DFT results

cubic Bi1 Hf1 K1 O6 Ti1 (F-43m, cubic) / DFT (LDA) / ΔEf -2.8 eV atom⁻¹
Fe6GaGe (P4/mmm) / rSCAN / ΔEf -0.1 eV atom⁻¹
orthorhombic Ni3 Se4 V1 (Imm2, orthorhombic) / DFT-PBEsol / ΔEf -0.4 eV atom⁻¹
orthorhombic ordered Si0.5Ge0.2Sn0.3 (Imm2, orthorhombic) / DFT-PBEsol / ΔEf 0.1 eV atom⁻¹
trigonal C8 Mo1 Si3 Ta4 (P3m1, trigonal) / PET-OMat-S (machine-learned potential) / ΔEf 0.1 eV atom⁻¹
Ga3Al2P4As (R3m) / LAK (remark: doubtful: it includes the strain energy of another functional's geometry) / ΔEf -0.6 eV atom⁻¹
Yb2Co3NiSi4 (C222) / DFT-r2SCAN (remark: doubtful: it includes the strain energy of another functional's geometry) / ΔEf -0.7 eV atom⁻¹
rhombohedral Bi1 In2 Te1 (R-3m, rhombohedral) / MACE-MPA-0 (machine-learned potential) / ΔEf -0.1 eV atom⁻¹